Simulation summary

| formula | case | method | remark | average change in fluorine 1s binding energy from its perfect-crystal value for 2 atoms 1.4 Å from the defect center (initial-state approximation) [eV] | F 1s BE(defective) − BE(pristine), initial state only, 4-atom mean for the lower-valued of 2 kinds of site at 3.0 Å from the defect centre [eV] | initial-state F 1s core-level binding energy shift relative to the pristine crystal, averaged over 4 atoms at 3.0 Å from the defect center (higher value of 2 inequivalent site types at that distance) [eV] | F 1s BE(defective) − BE(pristine), initial state only, 2-atom mean for the lower-valued of 2 kinds of site at 4.1 Å from the defect centre [eV] | initial-state F 1s core-level binding energy shift relative to the pristine crystal, averaged over 2 atoms at 4.1 Å from the defect center (higher value of 2 inequivalent site types at that distance) [eV] |
|---|---|---|---|---|---|---|---|---|
| α-CaF2 | substitutional Y on the Ca site adjacent to substitutional Na on the Ca site, net charge 0 e | r2SCAN | such values missed their lab check, which had only other elements | 0.23 | -0.46 | 0.53 | -0.52 | 0.55 |